Computed values

Crystal	Space group	System	Functional	Result
LiAgGa2Se4	I-4, No. 82	-	TASK	me* 0.25 m₀
Co4RhNi	P-6m2, No. 187	-	r2SCAN+rVV10	min. optical phonon freq. at Γ (imag. as negative) 78.43 cm-1
GaAlNSb	Pm, No. 6	-	PBEsol	N(E) within ~0.4 eV of EF 0.248 states/eV per atom; energy relative to the ordered Pmc21 structure 19.73 meV/atom
CSe2	Pa-3	at 1 GPa	MS-PBEl	orientationally averaged effective hole mass (harmonic average) 1.005 m₀